{"compound": "tetragonal BaPt₂In₂", "space_group": "P4/nmm", "method": "r²SCAN", "shortest Pt–In bond length [Å]": 2.71, "shortest Ba–Pt bond length [Å]": 3.48}
{"compound": "K3TlF4", "space_group": "Amm2", "method": "r²SCAN", "shortest Tl–F bond length [Å]": 2.55, "shortest K–F bond length [Å]": 2.67}
{"compound": "Li2Sc2HfS6", "space_group": "C2/m", "method": "r²SCAN", "shortest Hf–S bond length [Å]": 2.54, "shortest Sc–S bond length [Å]": 2.57, "shortest Li–S bond length [Å]": 2.65}
{"compound": "monoclinic Sr₂AlTe₄", "space_group": "P2₁/m", "method": "r2SCAN+rVV10", "shortest Al–Te bond length [Å]": 2.56, "shortest Sr–Te bond length [Å]": 3.35}
{"compound": "monoclinic ordered ZrTe₀.₅Se₁.₅", "space_group": "C2/m", "method": "r2SCAN+rVV10", "shortest Zr–Se bond length [Å]": 2.67, "shortest Zr–Te bond length [Å]": 2.90}
{"compound": "hexagonal Sr₃Al₄Ge₂", "space_group": "P-62m", "method": "r²SCAN", "shortest Al–Ge bond length [Å]": 2.87, "closest Al–Al contact distance [Å]": 2.90, "shortest Sr–Al bond length [Å]": 3.11}
{"compound": "monoclinic Ta₆O₁₃", "space_group": "C2/m", "method": "r²SCAN", "shortest Ta–O bond length [Å]": 1.80}
{"compound": "triclinic K₂CuCr₂O₈·2H₂O", "space_group": "P-1", "method": "r2SCAN+U", "shortest O–H bond length [Å]": 0.99, "shortest Cr–O bond length [Å]": 1.61, "shortest Cu–O bond length [Å]": 1.95, "shortest K–O bond length [Å]": 2.68}
{"compound": "C10H10O4", "space_group": "P-1", "method": "r2SCAN+rVV10", "shortest H–O bond length [Å]": 1.01, "shortest C–H bond length [Å]": 1.07, "closest C–C contact distance [Å]": 1.20, "shortest C–O bond length [Å]": 1.23}
{"compound": "Sr2YCo2GaO7", "space_group": "Ima2", "method": "r2SCAN+U", "shortest Ga–O bond length [Å]": 1.83, "shortest Co–O bond length [Å]": 1.98, "shortest Y–O bond length [Å]": 2.28, "shortest Sr–O bond length [Å]": 2.46}
{"compound": "tetragonal CuMnGaTe₄", "space_group": "P4₁22", "method": "r2SCAN+rVV10", "shortest Cu–Te bond length [Å]": 2.54, "shortest Mn–Te bond length [Å]": 2.71, "shortest Ga–Te bond length [Å]": 2.78}
{"compound": "PdAu4In2", "space_group": "Cmmm", "method": "r²SCAN", "closest Au–Au contact distance [Å]": 2.79, "shortest Au–In bond length [Å]": 2.82, "shortest Pd–In bond length [Å]": 2.86}